Relaxed structures from a DFT study of B on Al's site next to Y on Al's site in AlN (P63mc)

They can include metastable forms, forms that only their symmetry keeps from distorting, and reference structures, such as a clean host or a free molecule. Many lattices were held, and may come from another functional. Learned potentials proposed many of the starting structures, and made any amorphous part.

A supercell with the defect (78 Al, 1 B, 80 N and 1 Y atoms), relaxed in r2SCAN:
160
Lattice="-12.4285 0 0 6.2142 -5.3817 9.9579 -1.5536 13.4542 0" pbc="T T T"
Al -6.226 1.774 0.01
Al -3.113 1.793 0.012
Al -10.877 4.489 0.001
Al -7.77 4.482 0.002
Al -1.551 4.498 0.01
Al -12.42 7.189 0.009
Al -6.21 7.174 0.001
Al -10.857 9.913 0.025
Al -7.755 9.861 0.003
Al -9.361 12.513 0.024
Al -12.441 12.564 0.131
N -4.687 -0.897 1.89
N -1.628 -0.876 1.871
N -6.256 1.738 1.913
N -9.316 1.803 1.882
N -3.131 1.8 1.908
N -0.06 1.857 1.871
N -10.877 4.497 1.904
N -7.766 4.482 1.896
N -4.675 4.466 1.892
N -1.563 4.524 1.903
N -9.313 7.176 1.896
N -6.206 7.164 1.899
N -3.109 7.173 1.895
N 0.027 7.233 1.912
N -7.729 9.843 1.904
N -4.65 9.866 1.898
N -1.551 9.854 1.88
N -10.999 -0.822 2.016
N -10.772 10.025 1.958
N -9.42 12.385 1.957
Al -10.922 0.985 2.432
Al -1.645 11.655 2.433
Al -7.83 0.829 2.494
Al -4.675 0.889 2.497
Al -1.569 0.906 2.483
Al -9.318 3.595 2.49
Al -6.228 3.559 2.484
Al -3.111 3.598 2.488
Al -0.019 3.624 2.495
Al -10.868 6.293 2.495
Al -7.755 6.268 2.491
Al -4.657 6.26 2.485
Al -1.544 6.316 2.494
Al -9.259 8.946 2.504
Al -6.182 8.948 2.496
Al -3.102 8.962 2.491
Al 0.031 9.052 2.495
Al -7.733 11.618 2.503
Al -4.685 11.659 2.493
B -10.394 11.377 2.615
N -8.934 -2.024 4.085
N -0.227 -1.927 4.307
N 1.544 1.174 4.304
N -6.127 -1.822 4.393
N -3.138 -1.804 4.392
N -7.791 0.868 4.392
N -4.663 0.895 4.398
N -1.554 0.899 4.39
N -9.294 3.643 4.39
N -6.214 3.568 4.388
N -3.107 3.593 4.391
N -0.028 3.65 4.392
N -7.74 6.263 4.388
N -4.662 6.253 4.388
N -1.554 6.303 4.393
N 1.559 6.293 4.394
N -9.245 8.89 4.394
N -6.188 8.948 4.391
N -3.134 8.919 4.389
N 0.015 9.001 4.392
Y 1.656 -0.951 4.68
Al -7.653 -0.93 4.948
Al 1.644 9.772 4.945
Al -4.636 -0.893 4.997
Al -1.603 -0.907 4.978
Al -6.22 1.784 4.979
Al -3.108 1.801 4.981
Al -9.314 1.867 4.975
Al -0.025 1.863 4.975
Al -7.742 4.491 4.992
Al -4.665 4.47 4.984
Al -1.569 4.514 4.987
Al 1.551 4.497 4.975
Al -9.288 7.128 4.994
Al -6.2 7.164 4.984
Al -3.124 7.153 4.989
Al 0.003 7.186 4.978
Al -7.724 9.839 4.99
Al -1.607 9.819 4.98
Al -4.655 9.858 4.988
N 3.119 -3.577 6.838
N -7.774 -0.912 6.842
N -6.203 -3.593 6.886
N -3.105 -3.595 6.896
N -0.011 -3.6 6.882
N -4.658 -0.892 6.89
N -1.558 -0.898 6.881
N -6.217 1.792 6.881
N -3.108 1.8 6.884
N -0.003 1.801 6.877
N 3.109 1.799 6.873
N -7.756 4.486 6.897
N -4.662 4.484 6.886
N -1.558 4.493 6.889
N 1.555 4.485 6.875
N -9.315 7.165 6.891
N -6.217 7.174 6.88
N -3.118 7.164 6.89
N -0.003 7.181 6.878
N 1.563 -0.909 6.966
Al -6.21 -1.796 7.466
Al -3.106 -1.797 7.477
Al -0.001 -1.799 7.477
Al 3.113 -1.798 7.498
Al -7.772 0.893 7.458
Al -4.66 0.901 7.475
Al -1.552 0.897 7.466
Al 1.552 0.895 7.471
Al -6.205 3.587 7.487
Al -3.109 3.594 7.479
Al 0.001 3.592 7.469
Al 3.109 3.592 7.47
Al -7.756 6.281 7.5
Al -4.678 6.279 7.486
Al -1.559 6.284 7.479
Al 1.55 6.276 7.466
Al -6.21 8.956 7.496
Al -3.112 8.952 7.489
Al 0.003 8.978 7.457
Al 3.113 8.967 7.462
N -4.672 -4.487 9.396
N -1.562 -4.52 9.399
N 1.552 -4.48 9.36
N 4.646 -4.478 9.352
N -6.219 -1.777 9.357
N -3.11 -1.793 9.371
N -0.014 -1.815 9.383
N 3.121 -1.798 9.386
N -4.659 0.903 9.374
N -1.551 0.897 9.368
N 1.555 0.902 9.375
N 4.668 0.905 9.363
N -6.188 3.604 9.397
N -3.108 3.599 9.386
N 0.005 3.586 9.368
N 3.11 3.589 9.364
N -7.77 6.287 9.398
N -4.698 6.294 9.38
N -1.569 6.278 9.384
N 1.538 6.276 9.359
Al -6.235 -3.573 9.946
Al 1.547 -0.903 9.942
Al 3.087 7.184 9.945
Al -3.111 -3.588 9.956
Al -3.103 1.796 9.955
Al 3.108 1.795 9.957
Al 1.558 4.486 9.957
Al 4.663 4.485 9.954
Al -0.009 7.178 9.951
